compound & system & functional & remark & ΔE$_{rxn}$ (electronic) [eV] & Gibbs free energy of reaction at 200 °C and 1 bar partial pressure of each gas [eV] & Gibbs free energy of reaction at 300 °C and 1 bar partial pressure of each gas [eV] & Gibbs free energy of reaction at 400 °C and 1 bar partial pressure of each gas [eV] \\
\hline
reaction IrCl(CO)3(g) + 3/2 HCHO(g) → Ir(s) + 9/2 CO(g) + H2(g) + HCl(g) & - & r2SCAN+rVV10//rev-vdW-DF2 & this method missed its lab check, putting depositions too far uphill & 2.71 & -0.21 & -0.74 & -1.26 \\
the reaction TaI5(g) + 7/3 [AlI3]2(g) + 7 H2(g) → Al3Ta(s) + 5/3 AlI3(g) + 14 HI(g) & - & optB88-vdW//rev-vdW-DF2 & this method missed its lab check, putting depositions too far uphill & 13.70 & 9.33 & 8.53 & 7.75 \\
reaction Ni(iPr-amd)2(g) + 2 SiH4(g) → NiSi2(s) + 2 CH3CH(CH3)NCCH2(g) + 2 CH3CN(g) + C2H2(g) + 8 H2(g) & iPr-amd: N,N'-diisopropylacetamidinate & optB88-vdW//rev-vdW-DF2 & this method missed its lab check, putting depositions too far uphill & 7.40 & -0.89 & -2.33 & -3.78 \\
reaction Ru(PhEt)(chd)(g) + 8 NH3(g) → Ru(s) + C6H6(g) + 8 HCN(g) + 14 H2(g) & PhEt: ethylbenzene, chd: 1,3-cyclohexadiene & optB88-vdW//rev-vdW-DF2 & this method missed its lab check, putting depositions too far uphill & 16.25 & 3.94 & 2.05 & 0.13 \\